First-principles data

compound, space group, case, functional, result
TiHfCN, P4/mmm, +2% (001) biaxial strain, MS2, theoretical band-gap energy 0.00 eV
alpha-VSO5, P4/n, "AFM, alternating (100) planes", PBE, net magnetization 0.00 μB/atom